Computed values

At the DFT-PBEsol level, the band of the O-H stretch of weakly hydrogen-bonded OH bonded to Si (2 modes per cell) at the reacting site after the step O-H* + SiPh(OMe)3 → O-SiPh(OMe)2* + MeOH on hydroxylated (101) face of α-cristobalite SiO2 with 4.9 OH nm⁻² present as single silanols (1.6 nm² supercell) (remark: not checked against measurements; the product may have lower forms; rough, from few k-points) shows an integrated IR absorption intensity per cell, summed over both in-plane polarisations of 920 km/mol.
According to r²SCAN+rVV10, the band of the Si-H stretch of SiH3 bonded to Si (2 modes per cell) at the reacting site after the step Si2H6(g) → Si2H5* + H* (at two bonded surface atoms (bare Si and bare Si)) on otherwise H-terminated Si(110) (1.3 nm² supercell) (remark: not checked against measurements; this method's intensities are noisy on Si and Ge, and weak ones by twofold or more; the product may have lower forms) has an infrared band strength per cell for out-of-plane polarisation of 67 km/mol.